formula	symmetry	method	result
MgRuO₄	P2/c	DFT-r2SCAN	minimum ruthenium–oxygen bond distance d_min 1.79 Å; minimum magnesium–oxygen bond distance d_min 2.04 Å
InGaBi	P2₁/m	r2SCAN+rVV10	minimum indium–gallium bond distance d_min 2.83 Å; minimum gallium–bismuth bond distance d_min 2.89 Å
La₅Y₃As₈	R3̄m	r2SCAN+rVV10	minimum yttrium–arsenic bond distance d_min 2.96 Å; minimum lanthanum–arsenic bond distance d_min 3.02 Å
Cu3TaS4	Pmn21	DFT-r2SCAN	minimum copper–sulfur bond distance d_min 2.28 Å; minimum tantalum–sulfur bond distance d_min 2.30 Å
Ba₆Sc₂Ti₄O₁₇	P6₃/mmc	DFT-r2SCAN	minimum titanium–oxygen bond distance d_min 1.76 Å; minimum scandium–oxygen bond distance d_min 2.09 Å; minimum barium–oxygen bond distance d_min 2.54 Å
ZrV₆P₄	P6̄m2	DFT-r2SCAN	minimum vanadium–phosphorus bond distance d_min 2.33 Å; minimum zirconium–phosphorus bond distance d_min 2.81 Å
Tl₂MnBr₃F	Immm	r2SCAN+U+rVV10	minimum manganese–fluorine bond distance d_min 2.03 Å; minimum manganese–bromine bond distance d_min 2.70 Å; minimum thallium–bromine bond distance d_min 3.30 Å
Th4GeAsTe2	P2/m	r2SCAN+rVV10	minimum thorium–arsenic bond distance d_min 2.95 Å; minimum thorium–germanium bond distance d_min 2.95 Å; minimum thorium–tellurium bond distance d_min 3.24 Å
Y₂HfAs₃	P3̄m1	DFT-r2SCAN	minimum hafnium–arsenic bond distance d_min 2.75 Å; minimum yttrium–arsenic bond distance d_min 2.86 Å
Ca₂Bi₁₀O₁₇	P1	r2SCAN+rVV10	minimum bismuth–oxygen bond distance d_min 2.02 Å; minimum calcium–oxygen bond distance d_min 2.23 Å
FePd₃	Pmmn	DFT-r2SCAN	minimum iron–palladium bond distance d_min 2.71 Å; shortest Pd–Pd bond length 2.71 Å
CaMg₁₁Rh	C2/m	DFT-r2SCAN	minimum magnesium–rhodium bond distance d_min 2.79 Å; shortest Mg–Mg bond length 2.87 Å; minimum calcium–magnesium bond distance d_min 3.52 Å
CaMg₂Cu₉	P6₃/mmc	DFT-r2SCAN	shortest Cu–Cu bond length 2.44 Å; minimum magnesium–copper bond distance d_min 2.86 Å; minimum calcium–copper bond distance d_min 2.88 Å
NpHBr₂	P6₃/mmc	r2SCAN+rVV10	minimum neptunium–hydrogen bond distance d_min 2.29 Å; minimum neptunium–bromine bond distance d_min 3.00 Å
Ta4Mo3Ir	Pmmm	DFT-r2SCAN	minimum tantalum–molybdenum bond distance d_min 2.73 Å; minimum tantalum–iridium bond distance d_min 2.78 Å
Bi₂PoSe₂	R3m	r2SCAN+rVV10	minimum bismuth–selenium bond distance d_min 2.89 Å; minimum bismuth–polonium bond distance d_min 3.09 Å
Ba₃Mg₇Zn₄	C2/m	DFT-r2SCAN	minimum magnesium–zinc bond distance d_min 2.85 Å; minimum barium–zinc bond distance d_min 3.39 Å
Co2FeF8	Fmm2	r2SCAN+U	minimum cobalt–fluorine bond distance d_min 1.87 Å; minimum iron–fluorine bond distance d_min 1.88 Å
Ac₅Pd₂O₁₂	C2/m	DFT-r2SCAN	minimum palladium–oxygen bond distance d_min 1.99 Å; minimum actinium–oxygen bond distance d_min 2.49 Å
La2CeAu2Zn2Si4	Immm	DFT-r2SCAN	shortest Si–Si bond length 2.37 Å; minimum gold–silicon bond distance d_min 2.46 Å; minimum zinc–silicon bond distance d_min 2.55 Å; minimum cerium–gold bond distance d_min 3.21 Å; minimum lanthanum–silicon bond distance d_min 3.24 Å
Ce2Pb3Bi3	Pmmm	r2SCAN+rVV10	minimum cerium–bismuth bond distance d_min 3.41 Å; minimum lead–bismuth bond distance d_min 3.41 Å; shortest Pb–Pb bond length 3.41 Å
C7H6K3N3O4PbS3	P21/m	r2SCAN+rVV10	minimum carbon–hydrogen bond distance d_min 1.09 Å; minimum carbon–nitrogen bond distance d_min 1.17 Å; minimum carbon–oxygen bond distance d_min 1.26 Å; minimum carbon–sulfur bond distance d_min 1.61 Å; minimum lead–oxygen bond distance d_min 2.43 Å; minimum potassium–oxygen bond distance d_min 2.68 Å
Sc₃AgZn₈	P3m1	DFT-r2SCAN	shortest Zn–Zn bond length 2.52 Å; minimum scandium–zinc bond distance d_min 2.98 Å; minimum silver–zinc bond distance d_min 3.00 Å
TaNiRhZn	I4̄m2	DFT-r2SCAN	minimum nickel–zinc bond distance d_min 2.66 Å; minimum tantalum–nickel bond distance d_min 2.66 Å; minimum tantalum–rhodium bond distance d_min 2.66 Å
Y₃Pd₄Si₄	Immm	DFT-r2SCAN	shortest Si–Si bond length 2.52 Å; minimum palladium–silicon bond distance d_min 2.53 Å; minimum yttrium–silicon bond distance d_min 2.96 Å
LiTc₂Br₈	P1	r2SCAN+rVV10	minimum technetium–bromine bond distance d_min 2.45 Å; minimum lithium–bromine bond distance d_min 2.56 Å
CaScNpO6	P-31c	DFT-r2SCAN	minimum neptunium–oxygen bond distance d_min 2.01 Å; minimum scandium–oxygen bond distance d_min 2.10 Å; minimum calcium–oxygen bond distance d_min 2.41 Å
V₃Rh	Immm	DFT-r2SCAN	shortest V–V bond length 2.54 Å; minimum vanadium–rhodium bond distance d_min 2.59 Å
CaZrAl₄	F4̄3m	DFT-r2SCAN	shortest Al–Al bond length 2.71 Å; minimum zirconium–aluminum bond distance d_min 3.19 Å; minimum calcium–aluminum bond distance d_min 3.20 Å
RbKHgZnAs₂	P3m1	r2SCAN+rVV10	minimum mercury–arsenic bond distance d_min 2.54 Å; minimum zinc–arsenic bond distance d_min 2.54 Å; minimum potassium–zinc bond distance d_min 3.52 Å; minimum rubidium–arsenic bond distance d_min 3.67 Å
HfTiNiIr	F4̄3m	DFT-r2SCAN	minimum hafnium–iridium bond distance d_min 2.72 Å; minimum hafnium–nickel bond distance d_min 2.72 Å; minimum titanium–nickel bond distance d_min 2.72 Å
Ti₄VPd	C2/m	DFT-r2SCAN	minimum titanium–vanadium bond distance d_min 2.73 Å; minimum titanium–palladium bond distance d_min 2.75 Å